TlBO<sub>2</sub> (P4<sub>1</sub>, #76), (110) face
functional: r2SCAN+rVV10
remark: perhaps lowered by a distortion
surface energy σ: 0.40 J/m2

N<sub>2</sub>O<sub>5</sub>S<sub>2</sub>F<sub>4</sub> (P1, #1), (01-1) face
functional: r2SCAN+rVV10
surface energy σ: 0.10 J/m2

Dy<sub>2</sub>NCl<sub>3</sub> (Pbcn, #60), (210) face
functional: r2SCAN+rVV10
surface energy σ: 0.58 J/m2

Y<sub>2</sub>Si<sub>2</sub>O<sub>7</sub> (Fd-3m, #227), (110) face
functional: r2SCAN meta-GGA
remark: may be polar
surface energy σ: 1.52 J/m2

Sc3Zr5N8 (R-3m), (01-12) surface
functional: r2SCAN+rVV10
surface energy σ: 1.78 J/m2

Pb2As2O7 (Imma), (011) surface
functional: r2SCAN meta-GGA
surface energy σ: 0.17 J/m2

Zr<sub>15</sub>Hf<sub>4</sub>ScLiO<sub>39</sub> (P1, #1), (100) face
functional: r2SCAN meta-GGA
surface energy σ: 1.31 J/m2

BeTiSi (P6<sub>3</sub>/mmc, #194), (10-13) face
functional: r2SCAN meta-GGA
surface energy σ: 2.09 J/m2

trirutile-type NiSb<sub>2</sub>O<sub>6</sub>, (100) face
functional: r2SCAN+U
surface energy σ: 1.48 J/m2

Gd<sub>2</sub>KH<sub>2</sub>Se<sub>2</sub> (P6<sub>3</sub>/mmc, #194), (10-12) face
functional: r2SCAN meta-GGA
surface energy σ: 0.62 J/m2

RuMo<sub>2</sub>B<sub>2</sub> (P4/mbm, #127), (310) face
functional: r2SCAN meta-GGA
surface energy σ: 3.02 J/m2

Ca<sub>2</sub>LiI<sub>2</sub>Cl<sub>2</sub>F (P-1, #2), (001) face
functional: r2SCAN+rVV10
surface energy σ: 0.07 J/m2

ZrLa<sub>2</sub>CaO<sub>6</sub> (P2<sub>1</sub>, #4), (010) face
functional: r2SCAN meta-GGA
surface energy σ: 1.10 J/m2

Sc<sub>3</sub>Sb<sub>2</sub>Se (Immm, #71), (010) face
functional: r2SCAN meta-GGA
surface energy σ: 0.54 J/m2

Al<sub>2</sub>Zn<sub>4</sub>AgLiO<sub>8</sub> (P2<sub>1</sub>, #4), (101) face
functional: r2SCAN meta-GGA
surface energy σ: 1.04 J/m2

NdNiAl (P-62m), (21-30) surface, no spin
functional: r2SCAN meta-GGA
surface energy σ: 1.33 J/m2